{"formula": "Ti4RhPd3", "sg": "P4/mmm", "xc": "DFT-r2SCAN", "molecular-field ordering temperature [K]": 266, "spin-wave velocity along the fastest direction [km s⁻¹]": 12}
{"formula": "FeSbO2F2", "sg": "C2/c", "xc": "DFT-r2SCAN", "molecular-field ordering temperature [K]": 342, "Curie-Weiss temperature θCW [K]": -359, "spin wave (SW) bandwidth WSW [meV]": 38, "spin-wave velocity along the fastest direction [km s⁻¹]": 15}
{"formula": "Pd8Ag", "sg": "I4/mmm", "xc": "DFT-r2SCAN", "molecular-field ordering temperature [K]": 171, "Curie-Weiss temperature θCW [K]": 171}
{"formula": "LiV2O5", "sg": "Pmn21", "xc": "r2SCAN+U", "molecular-field ordering temperature [K]": 73}
{"formula": "LaNiO3", "sg": "I4/mcm", "xc": "DFT-r2SCAN", "molecular-field ordering temperature [K]": 781, "Curie-Weiss temperature θCW [K]": 775, "lab value": "LaNiO3 (perovskite, R-3c): Curie-Weiss temperature = -1780 K (metallic, weakly temperature-dependent susceptibility)"}
{"formula": "Ba4NiFe3O12", "sg": "R-3m", "xc": "DFT-r2SCAN", "molecular-field ordering temperature [K]": 427, "Curie-Weiss temperature θCW [K]": 415}
{"formula": "Na3Ni2OsO6", "sg": "C2/m", "xc": "DFT-r2SCAN", "molecular-field ordering temperature [K]": 144, "Curie-Weiss temperature θCW [K]": -274}
{"formula": "Mn3Ta2O8", "sg": "I41/a", "xc": "r2SCAN+U", "molecular-field ordering temperature [K]": 91}